PBEsol ΔSCF on r²SCAN geometries run on monoclinic HfO2, nearest-neighbor Al_Hf–Sr_Hf pair, charge -3, atom: Al with 6 O at 1.80 to 2.22 Å, part of the defect (remark: such values missed their lab check, which had only other elements) finished: Al 2p binding energy minus that of aluminum substituting for hafnium in charge state -1 = -0.71 eV
rev-vdW-DF2 on r²SCAN+rVV10 geometries run on Y2O3 with an amorphous structure, one He atom (remark: not checked against measurements; a learned potential made the glass; in some cells counted from a lower form of the glass) finished: median permeation barrier over 5 cells (highest point on the lowest-barrier path through the glass, relative to the free gas) = 1.48 eV, energy barrier for diffusion along the easiest path through the glass (highest point minus lowest-energy site, median of 5 supercells) = 1.16 eV
r²SCAN on r²SCAN+rVV10 geometries run on LaAlO3 with an amorphous structure, reaction La-O + CH3OH → La-OCH3 + H-O of one molecule with one La-O bond, single 2.45 Å bond chosen for low ETS, 7 O around the attacked La, 1 Al and 2 La around the leaving O, whose other bonds make 96° and 122° with this one (remark: the same calculation in r2SCAN+rVV10 missed its lab check on reaction energies; a learned potential made the glass; other bonds change too; the search is unsure in glasses with a metal; the molecule falls apart with no barrier; the attacked bond doesn't fully break; includes a lasting rearrangement of the glass) finished: reaction energy ΔE referenced to the isolated molecule and the bare glass, negative if favorable = 0.29 eV
DFT (r2SCAN) run on ZrN [Fm-3m], in tension along [110], other stresses relaxed finished: strain energy at 15% tensile strain = 235.6 meV/atom, strain energy at 17.5% tensile strain = 304.7 meV/atom, strain energy at 20% tensile strain = 377.5 meV/atom
hybrid DFT (HSE06) run on Si, nearest-neighbor Al_Si–C_i pair, N↑ − N↓ equivalent to 1 μB at q = 0 and 0 μB at q = -1, higher-lying local minimum at q = 0 finished: configuration-coordinate difference ΔQ between the q = 0 and q = -1 equilibrium geometries = 0.94 amu^½ Å, maximum atomic displacement between charge states 0 and -1 = 0.10 Å
r²SCAN ΔSCF on r²SCAN+rVV10 geometries run on AlN(0001) with 0.75 F per top-layer Al atom, C atom (bonded to 2 H, C and S) of intact adsorbed EtSH, surface coverage 1.00 nm⁻² (remark: its lab check passed, but had no case like this; the slab has an unscreened polarization field; the slab's own field lowers the top's lines by roughly 0.55 eV against the substrate's; a bond of the surface opens) finished: BE(C 1s) relative to E_vac of the surface prior to adsorption (single-line experimental calibration) = 291.84 eV
r²SCAN on r²SCAN+rVV10 geometries run on free-standing (201) slab of antipolar orthorhombic (Pbca) Hf0.5Zr0.5O2 with 8 cation layers, hkl relative to a 10.0 Å × 5.2 Å × 5.1 Å cell, alternating Hf and Zr cation planes, each surface covered with 3 H2O per 75 Å² cell (remark: not checked against measurements) finished: energy with respect to the bulk monoclinic (P21/c) phase and isolated H2O at 0 K = 188.4 meV per cation, ΔE_bulk of the parent phase relative to the m-phase (P21/c) = 40.9 meV per cation
DFT (r2SCAN) run on anatase TiO2 [I41/amd], Zn on Ti's site, net spin 1 μB at charge -1 and 0 μB at charge -2 (remark: one charge is never the lowest (negative U); this method missed its lab check) finished: (2−/−) defect level above the top of the valence band = 0.30 eV, (2−/−) defect level below the bottom of the conduction band = 2.22 eV